DFT results

We ran RPBE on pseudomorphic Fe/Ir(110) (remark: the same calculation in r2SCAN+rVV10 missed its lab check on wetting) and found that its ΔEf (ML 1) per atom vs. unstrained bulk metal, negative for wetting is -0.54 eV, its layer 2 addition energy per atom, relative to the equilibrium bulk metal is 0.27 eV, its layer 3 addition energy per atom, relative to the equilibrium bulk metal is -0.04 eV, its energy per unit area to cover the bare substrate with one monolayer taken from the bulk metal is -0.81 J m⁻², its monolayer binding energy per adatom, relative to atoms in vacuum, for the first ML (> 0 if bound) is 4.81 eV and its energy cost per atom of placing the first monolayer in the second layer, with the substrate's top layer above it is 0.39 eV.

We ran RPBE on pseudomorphic Ti/Pt(100) (remark: the same calculation in r2SCAN+rVV10 missed its lab check on wetting) and found that its ΔEf (ML 1) per atom vs. unstrained bulk metal, negative for wetting is -0.85 eV, its layer 2 addition energy per atom, relative to the equilibrium bulk metal is -0.22 eV, its layer 3 addition energy per atom, relative to the equilibrium bulk metal is 0.06 eV, its energy per unit area to cover the bare substrate with one monolayer taken from the bulk metal is -1.71 J m⁻², its monolayer binding energy per adatom, relative to atoms in vacuum, for the first ML (> 0 if bound) is 5.66 eV and its energy cost per atom of placing the first monolayer in the second layer, with the substrate's top layer above it is -1.83 eV.

When pseudomorphic Os on Au(110) is calculated with RPBE (remark: the same calculation in r2SCAN+rVV10 missed its lab check on wetting; includes a change of the substrate itself), the ΔEf (ML 1) per atom vs. unstrained bulk metal, negative for wetting is 3.06 eV, the layer 2 addition energy per atom, relative to the equilibrium bulk metal is 0.16 eV, the energy per unit area to cover the bare substrate with one monolayer taken from the bulk metal is 3.93 J m⁻², the monolayer binding energy per adatom, relative to atoms in vacuum, for the first ML (> 0 if bound) is 4.54 eV and the energy cost per atom of placing the first monolayer in the second layer, with the substrate's top layer above it is -0.56 eV.

When pseudomorphic V/Mo(100) is calculated with DFT-PBEsol (remark: the same calculation in r2SCAN+rVV10 missed its lab check on wetting), the ΔEf (ML 1) per atom vs. unstrained bulk metal, negative for wetting is -0.44 eV, the layer 2 addition energy per atom, relative to the equilibrium bulk metal is 0.00 eV, the layer 3 addition energy per atom, relative to the equilibrium bulk metal is -0.17 eV, the energy per unit area to cover the bare substrate with one monolayer taken from the bulk metal is -0.72 J m⁻² and the energy cost per atom of placing the first monolayer in the second layer, with the substrate's top layer above it is 0.23 eV.

When pseudomorphic W/Zn(0001) is calculated with rev-vdW-DF2 (remark: the same calculation in r2SCAN+rVV10 missed its lab check on wetting), the ΔEf (ML 1) per atom vs. unstrained bulk metal, negative for wetting is 1.71 eV, the layer 2 addition energy per atom, relative to the equilibrium bulk metal is 0.61 eV, the layer 3 addition energy per atom, relative to the equilibrium bulk metal is 0.71 eV, the energy per unit area to cover the bare substrate with one monolayer taken from the bulk metal is 4.59 J m⁻², the monolayer binding energy per adatom, relative to atoms in vacuum, for the first ML (> 0 if bound) is 7.02 eV and the energy cost per atom of placing the first monolayer in the second layer, with the substrate's top layer above it is -0.55 eV.

We ran DFT-PBEsol on pseudomorphic Rh/Pt(110) (remark: the same calculation in r2SCAN+rVV10 missed its lab check on wetting) and found that its ΔEf (ML 1) per atom vs. unstrained bulk metal, negative for wetting is 0.25 eV, its layer 2 addition energy per atom, relative to the equilibrium bulk metal is 0.19 eV, its layer 3 addition energy per atom, relative to the equilibrium bulk metal is 0.02 eV, its energy per unit area to cover the bare substrate with one monolayer taken from the bulk metal is 0.36 J m⁻², its monolayer binding energy per adatom, relative to atoms in vacuum, for the first ML (> 0 if bound) is 6.43 eV and its energy cost per atom of placing the first monolayer in the second layer, with the substrate's top layer above it is -0.16 eV.

When pseudomorphic V/Ir(100) is calculated with DFT-PBEsol (remark: the same calculation in r2SCAN+rVV10 missed its lab check on wetting), the ΔEf (ML 1) per atom vs. unstrained bulk metal, negative for wetting is -0.43 eV, the energy per unit area to cover the bare substrate with one monolayer taken from the bulk metal is -0.95 J m⁻² and the energy cost per atom of placing the first monolayer in the second layer, with the substrate's top layer above it is -1.00 eV.

We ran RPBE on pseudomorphic Rh/Ir(110) (remark: the same calculation in r2SCAN+rVV10 missed its lab check on wetting) and found that its ΔEf (ML 1) per atom vs. unstrained bulk metal, negative for wetting is -0.35 eV, its layer 2 addition energy per atom, relative to the equilibrium bulk metal is -0.01 eV, its layer 3 addition energy per atom, relative to the equilibrium bulk metal is -0.01 eV, its energy per unit area to cover the bare substrate with one monolayer taken from the bulk metal is -0.52 J m⁻², its monolayer binding energy per adatom, relative to atoms in vacuum, for the first ML (> 0 if bound) is 5.33 eV and its energy cost per atom of placing the first monolayer in the second layer, with the substrate's top layer above it is 0.39 eV.

We ran r2SCAN+rVV10 on pseudomorphic Nb on Pd(111) (remark: this method missed its lab check on wetting; the slab's magnetism may be an artefact) and found that its ΔEf (ML 1) per atom vs. unstrained bulk metal, negative for wetting is 0.20 eV, its layer 2 addition energy per atom, relative to the equilibrium bulk metal is 0.11 eV, its layer 3 addition energy per atom, relative to the equilibrium bulk metal is 0.30 eV, its energy per unit area to cover the bare substrate with one monolayer taken from the bulk metal is 0.48 J m⁻², its monolayer binding energy per adatom, relative to atoms in vacuum, for the first ML (> 0 if bound) is 6.56 eV and its energy cost per atom of placing the first monolayer in the second layer, with the substrate's top layer above it is -0.99 eV.

When pseudomorphic Cu/Fe(100) is calculated with RPBE (remark: the same calculation in r2SCAN+rVV10 missed its lab check on wetting), the ΔEf (ML 1) per atom vs. unstrained bulk metal, negative for wetting is -0.15 eV, the layer 2 addition energy per atom, relative to the equilibrium bulk metal is 0.02 eV, the layer 3 addition energy per atom, relative to the equilibrium bulk metal is 0.03 eV, the energy per unit area to cover the bare substrate with one monolayer taken from the bulk metal is -0.30 J m⁻², the monolayer binding energy per adatom, relative to atoms in vacuum, for the first ML (> 0 if bound) is 3.19 eV and the energy cost per atom of placing the first monolayer in the second layer, with the substrate's top layer above it is 0.76 eV.

When pseudomorphic Cu/W(100) is calculated with RPBE (remark: the same calculation in r2SCAN+rVV10 missed its lab check on wetting), the ΔEf (ML 1) per atom vs. unstrained bulk metal, negative for wetting is -0.56 eV, the layer 2 addition energy per atom, relative to the equilibrium bulk metal is -0.25 eV, the layer 3 addition energy per atom, relative to the equilibrium bulk metal is 0.18 eV, the energy per unit area to cover the bare substrate with one monolayer taken from the bulk metal is -0.88 J m⁻², the monolayer binding energy per adatom, relative to atoms in vacuum, for the first ML (> 0 if bound) is 3.60 eV and the energy cost per atom of placing the first monolayer in the second layer, with the substrate's top layer above it is 1.67 eV.

When Au grown pseudomorphically on clean TiN(111) with Ti termination is calculated with r2SCAN+rVV10 (remark: this method missed its lab check on wetting; the slab's magnetism may be an artefact), the ΔEf (ML 1) per atom vs. unstrained bulk metal, negative for wetting is -0.94 eV, the layer 2 addition energy per atom, relative to the equilibrium bulk metal is -0.10 eV, the layer 3 addition energy per atom, relative to the equilibrium bulk metal is 0.10 eV, the energy per unit area to cover the bare substrate with one monolayer taken from the bulk metal is -1.95 J m⁻² and the monolayer binding energy per adatom, relative to atoms in vacuum, for the first ML (> 0 if bound) is 4.76 eV.

When pseudomorphic Zn/Ag(100) is calculated with DFT-PBEsol (remark: the same calculation in r2SCAN+rVV10 missed its lab check on wetting), the ΔEf (ML 1) per atom vs. unstrained bulk metal, negative for wetting is 0.00 eV, the layer 2 addition energy per atom, relative to the equilibrium bulk metal is -0.03 eV, the layer 3 addition energy per atom, relative to the equilibrium bulk metal is 0.04 eV, the energy per unit area to cover the bare substrate with one monolayer taken from the bulk metal is -0.01 J m⁻², the monolayer binding energy per adatom, relative to atoms in vacuum, for the first ML (> 0 if bound) is 1.59 eV and the energy cost per atom of placing the first monolayer in the second layer, with the substrate's top layer above it is -0.18 eV.

We ran r2SCAN+rVV10 on pseudomorphic Au on Rh(111) (remark: this method missed its lab check on wetting; the slab's magnetism may be an artefact) and found that its ΔEf (ML 1) per atom vs. unstrained bulk metal, negative for wetting is -0.29 eV, its layer 2 addition energy per atom, relative to the equilibrium bulk metal is 0.08 eV, its layer 3 addition energy per atom, relative to the equilibrium bulk metal is 0.16 eV, its energy per unit area to cover the bare substrate with one monolayer taken from the bulk metal is -0.74 J m⁻², its monolayer binding energy per adatom, relative to atoms in vacuum, for the first ML (> 0 if bound) is 4.11 eV and its energy cost per atom of placing the first monolayer in the second layer, with the substrate's top layer above it is 0.85 eV.

We ran DFT-PBEsol on Ta grown pseudomorphically on clean WC(0001) with W termination (remark: the same calculation in r2SCAN+rVV10 missed its lab check on wetting) and found that its ΔEf (ML 1) per atom vs. unstrained bulk metal, negative for wetting is -0.06 eV, its layer 2 addition energy per atom, relative to the equilibrium bulk metal is 0.05 eV, its layer 3 addition energy per atom, relative to the equilibrium bulk metal is 0.11 eV, its energy per unit area to cover the bare substrate with one monolayer taken from the bulk metal is -0.14 J m⁻² and its monolayer binding energy per adatom, relative to atoms in vacuum, for the first ML (> 0 if bound) is 8.99 eV.

We ran r2SCAN+rVV10 on pseudomorphic Ir/Al(110) (remark: this method missed its lab check on wetting; the first layer mixes with or tears the substrate; includes a change of the substrate itself) and found that its ΔEf (ML 1) per atom vs. unstrained bulk metal, negative for wetting is -1.71 eV, its energy per unit area to cover the bare substrate with one monolayer taken from the bulk metal is -2.43 J m⁻² and its monolayer binding energy per adatom, relative to atoms in vacuum, for the first ML (> 0 if bound) is 9.29 eV.